DFT results

r2SCAN+rVV10 gives one Ir atom on free-standing monolayer 1H-WSe2 with two neighbouring empty Se columns (at the transition state for passing through) (remark: the top is a crossing of two electronic states) a normal distance to the central plane of the 2D layer of 0.96 Å, a q_Bader(Ir) of -0.81 e, a site-projected moment of Ir (Hirshfeld scheme) of 0.13 Bohr magnetons, a net magnetic moment (spin) of 1 Bohr magnetons, a shortest Ir–W interatomic distance of 2.38 Å and a shortest Ir–Se interatomic distance of 2.60 Å.
r2SCAN+rVV10 gives lone cobalt adatom on suspended monolayer graphene with a single C vacancy whose 3 bordering atoms are all nitrogen substitutionals (adatom at its binding site) (remark: this method missed its lab check) a normal distance to the central plane of the 2D layer of 1.13 Å.
r2SCAN+rVV10 gives a single He atom on freestanding pristine hexagonal 2L-SiO2 (transition-state structure for through-plane transport) a d_⊥ from the sheet midplane of 2.11 Å, a q_Bader(He) of -0.01 e, a closest He···O contact distance between guest and sheet of 2.63 Å, a closest He···Si contact distance between guest and sheet of 3.08 Å, an average in-plane displacement of the opening's nearest atoms away from the guest of 0.01 Å and a largest sheet-atom displacement of 0.04 Å.
r2SCAN+rVV10 gives one Au atom on free-standing pristine monolayer h-BN, at 4% biaxial tension (at the transition state for passing through) a normal distance to the central plane of the 2D layer of 0.06 Å, a q_Bader(Au) of 0.08 e, a site-projected moment of Au (Hirshfeld scheme) of 0.26 Bohr magnetons, a net magnetic moment (spin) of 1 Bohr magnetons, a shortest Au–B interatomic distance of 2.00 Å and a shortest Au–N interatomic distance of 2.02 Å.
r2SCAN+rVV10 gives Au adatom on suspended graphene with a 5-7 tilt grain boundary (misorientation angle 21.8°) (activated state for permeation through the membrane) a normal distance to the central plane of the 2D layer of 0.99 Å, a q_Bader(Au) of 0.45 e, a site-projected moment of Au (Hirshfeld scheme) of 0.15 Bohr magnetons, a net magnetic moment (spin) of 1 Bohr magnetons, a shortest Au–C interatomic distance of 1.97 Å and a distortion energy of the sheet of 10.81 eV.
r2SCAN+rVV10 predicts that one potassium atom on an unsupported 1H-MoSe2 monolayer with a pair of selenium vacancies stacked directly above one another in the two faces (activated state for permeation through the membrane) (remark: the highest hop lies on one face, not in the crossing) has a normal distance to the central plane of the 2D layer of 2.34 Å, a q_Bader(K) of 0.85 e, a site-projected moment of K (Hirshfeld scheme) of 0.06 Bohr magnetons, a net magnetic moment (spin) of 3 Bohr magnetons, a shortest K–Se interatomic distance of 3.45 Å and a shortest K–Mo interatomic distance of 3.67 Å.
r2SCAN+rVV10 gives one W atom on free-standing monolayer 1H-WSe2 with a vacancy of one W and all its six Se neighbours (activated state for permeation through the membrane) a normal distance to the central plane of the 2D layer of 0.24 Å, a q_Bader(W) of 0.36 e, a site-projected moment of W (Hirshfeld scheme) of 1.64 Bohr magnetons, a net magnetic moment (spin) of 0 Bohr magnetons, a d(W-W)_min of 2.94 Å and a distortion energy of the sheet of 2.09 eV.
r2SCAN+rVV10 predicts that one Cs atom on a perfect GaS monolayer without a substrate (activated state for permeation through the membrane) has a normal distance to the central plane of the 2D layer of 0.35 Å, a q_Bader(Cs) of 0.69 e, a site-projected moment of Cs (Hirshfeld scheme) of 0.01 Bohr magnetons, a net magnetic moment (spin) of 1 Bohr magnetons, a shortest Cs–Ga interatomic distance of 2.83 Å and a shortest Cs–S interatomic distance of 3.02 Å.
r2SCAN+rVV10 gives Ru adatom on freestanding 1H-MoS2 (monolayer, ε = 6% biaxial tension) with one S vacancy on each side, nearest to each other (activated state for permeation through the membrane) a normal distance to the central plane of the 2D layer of 0.00 Å, a q_Bader(Ru) of -0.38 e, a site-projected moment of Ru (Hirshfeld scheme) of 0.98 Bohr magnetons, a net magnetic moment (spin) of 0 Bohr magnetons, a shortest Ru–Mo interatomic distance of 2.34 Å and a distortion energy of the sheet of 0.55 eV.
r2SCAN+rVV10 predicts that one Rh atom on free-standing graphene with a trivacancy (where it lands) (remark: this method missed its lab check) has a normal distance to the central plane of the 2D layer of 0.19 Å.
r2SCAN+rVV10 gives single In atom on freestanding pristine monolayer 1T-TiS2 (adatom at its binding site) (remark: this method missed its lab check) a normal distance to the central plane of the 2D layer of 3.45 Å.
r2SCAN+rVV10 predicts that one Re atom on free-standing pristine monolayer 1H-WS2 (at its deepest site) (remark: a lower state that displaces an atom of the sheet isn't counted) has a normal distance to the central plane of the 2D layer of 1.48 Å, a q_Bader(Re) of 0.49 e, a site-projected moment of Re (Hirshfeld scheme) of 0.32 Bohr magnetons, a net magnetic moment (spin) of 1 Bohr magnetons, a shortest Re–S interatomic distance of 2.27 Å and a shortest Re–W interatomic distance of 2.28 Å.